Computed values

When the etch step HCl(g) → Cl (on 1 Ir) + H (on 1 O) (HCl splitting its H-Cl bond, starting over Ir and O) on unpassivated IrO2(110) surface (cell area 1.20 nm²) is calculated with r2SCAN+rVV10 (remark: not checked against measurements), the E(product) − E(separated reactants) is -3.00 eV.